Calculated properties

monoclinic ordered Mg₀.₂₅Zn₀.₇₅Sb (P2₁), temperature: 300 by DFT (r2SCAN) => maximum directional lattice thermal conductivity at 300 K from the Boltzmann transport equation with r2SCAN 1.92 W/m·K, isotopically pure average lattice thermal conductivity at 300 K (r2SCAN, BTE) 1.84 W/m·K, four-phonon scattering fraction for heat-carrying modes at 300 K from the Boltzmann transport equation with r2SCAN 7.4 %, phonon MFP at 50% of cumulative κL at 300 K from the Boltzmann transport equation with r2SCAN 73.6 nm, κph,a (300 K, r2SCAN BTE) 1.80 W/m·K, b-axis lattice thermal conductivity at 300 K from the Boltzmann transport equation with r2SCAN 1.86 W/m·K
monoclinic K₂InGaSn₄ (P2₁) by r2SCAN+rVV10 => maximum directional lattice thermal conductivity at 300 K from the Boltzmann transport equation with r2SCAN 1.46 W/m·K
Ge7SiO16 (Cmmm), temperature: 300 by DFT (r2SCAN) => maximum directional lattice thermal conductivity at 300 K from the Boltzmann transport equation with r2SCAN 50.96 W/m·K, isotopically pure average lattice thermal conductivity at 300 K (r2SCAN, BTE) 35.41 W/m·K, four-phonon scattering fraction for heat-carrying modes at 300 K from the Boltzmann transport equation with r2SCAN 2.4 %, phonon MFP at 50% of cumulative κL at 300 K from the Boltzmann transport equation with r2SCAN 87.0 nm, κph,a (300 K, r2SCAN BTE) 24.59 W/m·K, b-axis lattice thermal conductivity at 300 K from the Boltzmann transport equation with r2SCAN 26.09 W/m·K
triclinic K₃Na₂LiAsP₁₇ (P1) by DFT (r2SCAN) => maximum directional lattice thermal conductivity at 300 K from the Boltzmann transport equation with r2SCAN 0.31 W/m·K
rutile tin dioxide by DFT (r2SCAN) => maximum directional lattice thermal conductivity at 300 K from the Boltzmann transport equation with r2SCAN 59.90 W/m·K
trigonal YZr₂Co₂NiSb₃ (P3m1), temperature: 300 by DFT (r2SCAN) => maximum directional lattice thermal conductivity at 300 K from the Boltzmann transport equation with r2SCAN 12.12 W/m·K, isotopically pure average lattice thermal conductivity at 300 K (r2SCAN, BTE) 11.85 W/m·K, four-phonon scattering fraction for heat-carrying modes at 300 K from the Boltzmann transport equation with r2SCAN 5.3 %, phonon MFP at 50% of cumulative κL at 300 K from the Boltzmann transport equation with r2SCAN 34.4 nm, κph,a (300 K, r2SCAN BTE) 12.12 W/m·K, b-axis lattice thermal conductivity at 300 K from the Boltzmann transport equation with r2SCAN 12.12 W/m·K
orthorhombic LaIrO₃ (Pnma) by DFT (r2SCAN) => maximum directional lattice thermal conductivity at 300 K from the Boltzmann transport equation with r2SCAN 7.50 W/m·K
monoclinic Fe₃RuS₈ (P2/m), temperature: 300 by r2SCAN+rVV10 => maximum directional lattice thermal conductivity at 300 K from the Boltzmann transport equation with r2SCAN 52.44 W/m·K, isotopically pure average lattice thermal conductivity at 300 K (r2SCAN, BTE) 40.67 W/m·K, phonon MFP at 50% of cumulative κL at 300 K from the Boltzmann transport equation with r2SCAN 55.8 nm, κph,a (300 K, r2SCAN BTE) 25.66 W/m·K, b-axis lattice thermal conductivity at 300 K from the Boltzmann transport equation with r2SCAN 52.44 W/m·K, κL along c at 300 K (r2SCAN-BTE) 34.21 W/m·K
Ca2Si5N8 (Cc), temperature: 300 by DFT (r2SCAN) => maximum directional lattice thermal conductivity at 300 K from the Boltzmann transport equation with r2SCAN 7.65 W/m·K, isotopically pure average lattice thermal conductivity at 300 K (r2SCAN, BTE) 6.17 W/m·K, four-phonon scattering fraction for heat-carrying modes at 300 K from the Boltzmann transport equation with r2SCAN 10.4 %, phonon MFP at 50% of cumulative κL at 300 K from the Boltzmann transport equation with r2SCAN 65.0 nm, κph,a (300 K, r2SCAN BTE) 6.37 W/m·K, b-axis lattice thermal conductivity at 300 K from the Boltzmann transport equation with r2SCAN 4.51 W/m·K
triclinic LiMoO₂ (P1̄) by DFT (r2SCAN) => maximum directional lattice thermal conductivity at 300 K from the Boltzmann transport equation with r2SCAN 16.98 W/m·K
monoclinic Tb₄Ga₂O₉ (P2₁/c) by DFT (r2SCAN) => maximum directional lattice thermal conductivity at 300 K from the Boltzmann transport equation with r2SCAN 2.70 W/m·K
orthorhombic Ba₂AuP (Cmcm) by r2SCAN+rVV10 => maximum directional lattice thermal conductivity at 300 K from the Boltzmann transport equation with r2SCAN 0.78 W/m·K
orthorhombic MgRhIrS₄ (Imma), temperature: 300 by DFT (r2SCAN) => maximum directional lattice thermal conductivity at 300 K from the Boltzmann transport equation with r2SCAN 26.73 W/m·K, isotopically pure average lattice thermal conductivity at 300 K (r2SCAN, BTE) 24.02 W/m·K, four-phonon scattering fraction for heat-carrying modes at 300 K from the Boltzmann transport equation with r2SCAN 2.7 %, phonon MFP at 50% of cumulative κL at 300 K from the Boltzmann transport equation with r2SCAN 201.8 nm, κph,a (300 K, r2SCAN BTE) 26.73 W/m·K, b-axis lattice thermal conductivity at 300 K from the Boltzmann transport equation with r2SCAN 21.99 W/m·K
rhombohedral LaPaO₄ (R3̄m), temperature: 300 by DFT (r2SCAN) => maximum directional lattice thermal conductivity at 300 K from the Boltzmann transport equation with r2SCAN 9.67 W/m·K, isotopically pure average lattice thermal conductivity at 300 K (r2SCAN, BTE) 9.34 W/m·K, four-phonon scattering fraction for heat-carrying modes at 300 K from the Boltzmann transport equation with r2SCAN 3.5 %, phonon MFP at 50% of cumulative κL at 300 K from the Boltzmann transport equation with r2SCAN 27.5 nm, κph,a (300 K, r2SCAN BTE) 9.17 W/m·K, b-axis lattice thermal conductivity at 300 K from the Boltzmann transport equation with r2SCAN 9.17 W/m·K
trigonal ScAlTeO₆ (P312), temperature: 300 by DFT (r2SCAN) => maximum directional lattice thermal conductivity at 300 K from the Boltzmann transport equation with r2SCAN 15.97 W/m·K, isotopically pure average lattice thermal conductivity at 300 K (r2SCAN, BTE) 14.75 W/m·K, four-phonon scattering fraction for heat-carrying modes at 300 K from the Boltzmann transport equation with r2SCAN 2.3 %, phonon MFP at 50% of cumulative κL at 300 K from the Boltzmann transport equation with r2SCAN 51.0 nm, κph,a (300 K, r2SCAN BTE) 15.97 W/m·K, b-axis lattice thermal conductivity at 300 K from the Boltzmann transport equation with r2SCAN 15.97 W/m·K
MgS (F-43m) by DFT (r2SCAN) => maximum directional lattice thermal conductivity at 300 K from the Boltzmann transport equation with r2SCAN 43.36 W/m·K, κL(isotopically pure)/κL(natural) − 1 (r2SCAN, 300 K) 6.2 %